DFT results

LiLuNiGe (#216) by PET-OMat-S (machine-learned potential) -> bulk modulus K 93 GPa
RhTeBr (P3m1), sheet, 2 layers by HISS -> calculated energy band gap 1.9 eV
InGa3Se4Te2 (#8), neutral interstitial indium (In_i), 30-atom cell by DFT-HSE06 -> calculated largest E_g near the Fermi energy 0.319 eV, calculated occupied-unoccupied gap 0.000 eV
In4AlAs3Sb2 (#8), (010) surface plane, 6.5 Å film by DFT (LDA) -> calculated energy band gap 0.5 eV